Computed values

Crystal & Symmetry & Functional & Result \\
\hline
NiGaSi & F-43m & GGA-PBE & D$_{calc}$ 6.05 g cm⁻³; energy above the lowest-energy combination of other phases 18 meV atom⁻¹; E$_{coh}$ per atom 4.32 eV/atom; density of states at the Fermi energy 0.32 per eV per atom \\
InAu$_2$Pa & #225 & anisotropic Eliashberg theory in PBEsol & T$_c$ (aniso. Eliashberg) 0.0 K \\